r²SCAN on r²SCAN+rVV10 geometries run on 0.5 ML O(3-fold hollow)/Mo(110)-(2×1), surface Mo atom (bonded to O and 10 Mo, and to Cl of the adsorbate; 1.1 Å below the adsorbate-free surface's top heavy atom) beside intact adsorbed SiMe3Cl, coverage 0.89 × 10¹⁴ cm⁻² (remark: at best metastable, as a reacted form is lower) finished: ground-state q_Bader(Mo) = 0.44 e, q_Bader(Mo) with the core hole (hole charge included) = 0.01 e